Simulation summary

| formula | space group | method | formation energy [eV per atom] |
|---|---|---|---|
| Ca3(BO3)P | P6_3/mmc | r2SCAN | -2.6 |
| Cu3Mo2O8(OH)2 | P-1 | r2SCAN | -1.4 |
| BaCu2Ge2O7 | Pnma | r²SCAN+U | -1.9 |
| Hf2PtCu3 | P4mm | r2SCAN | -0.5 |
| RaBiAtO6 | P312 | r2SCAN | -1.2 |
| Ta5Mn3 | P4/mmm | r2SCAN | -0.1 |
| Mg3Pd3Al | R-3m | r2SCAN | -0.6 |
| Np2H2TeS | P-3m1 | r2SCAN | -1.4 |
| CoInNbS3 | P2_1/m | r2SCAN | -0.8 |
| CuScOS | P4/nmm | r2SCAN | -2.1 |
| CaRh12B6 | R-3m | r2SCAN | -0.4 |
| Li2CaMoCl8 | P-1 | r²SCAN+U+rVV10 | -1.8 |